N vacancy plus H close to the interface between Si3N4 and a polar face of Al0.25Ga0.75N, interface 1: metal-face Al0.25Ga0.75N(0001)/Si3N4, 1.4 Å into Al0.25Ga0.75N by HISS (remark: one site in one model; the passivant doesn't stay bonded at the defect; its depth differs with its charge; not checked against measurements) => energy of reaction for passivation, with the atomic chemical potential fixed by H2 molecules and EF at the centre of the Al0.25Ga0.75N band gap (negative if energy is released) -0.52 eV
a Ge dangling bond (backed by two Ge and one O) with added H near the interface of GeO2 on Ge(001), 0.8 Å into the Ge from interface 1 by r2SCAN (remark: one site in one model; a lower structure may be missing; not checked against measurements) => energy of passivation with H2 molecules as the source or sink of atoms (EF midway between the Ge VBM and CBM, negative if exothermic) -0.56 eV
tungsten substituting for zinc together with added hydrogen near the amorphous Al2O3/amorphous InGaZn4O7 interface, 6.9 Å into the a-InGaZn4O7 from interface 1 by r2SCAN (remark: one site in one model; not checked against measurements) => ΔE_pass relative to H2 molecules, EF at mid-gap of a-InGaZn4O7 (negative = exothermic) -0.50 eV
O dangling bond (backed by one Hf) with added H near the interface of amorphous HfO2 on monolayer MoS2, 2.0 Å into the a-HfO2 from interface 1 by HSE06+D3(BJ) (remark: one site in one model; a lower structure may be missing; not checked against measurements) => passivation ΔE referenced to molecular H2, midgap Fermi level of single-layer MoS2, negative if exothermic -2.84 eV
Si vacancy with added 2 H near the interface of pseudomorphic Si0.5Ge0.5 on Si(001), 3.4 Å deep in Si, measured from interface 1 by r2SCAN (remark: one site in one model; not checked against measurements) => energy of reaction for passivation, with the atomic chemical potential fixed by H2 molecules and EF at the centre of the Si0.5Ge0.5 band gap (negative if energy is released) -1.28 eV
tungsten substituting for gallium together with added hydrogen near the amorphous Al2O3/amorphous InGa3Zn2O8 interface, 6.4 Å into the a-InGa3Zn2O8 from interface 1 by HSE06 (remark: one site in one model; includes a wider rearrangement of the stack; an unsure charge correction; not checked against measurements) => ΔE_pass relative to H2 molecules, EF at mid-gap of a-InGa3Zn2O8 (negative = exothermic) -2.21 eV
near-interface Si dangling bond (three N neighbours) with an extra H, Si3N4 on polar-face GaN, 1.0 Å from the N-face GaN (000-1) interface (interface 2) into the amorphous Si3N4 by HISS (remark: one site in one model; a lower structure may be missing; a form with H as a separate proton is probably lower; not checked against measurements) => energy of reaction for passivation, with the atomic chemical potential fixed by H2 molecules and EF at the centre of the GaN band gap (negative if energy is released) -0.44 eV
P on Si's site with added H near the interface of nitrided SiO2 on 4H-SiC(11-20), site 2.2 Å into 4H-SiC from slab interface 1 by HSE06 (remark: one site in one model; its depth differs with its charge; not checked against measurements) => energy change on passivation with the atomic chemical potential set by H2 molecules and the Fermi level at the center of the 4H-SiC bandgap (negative if energy is released) 0.51 eV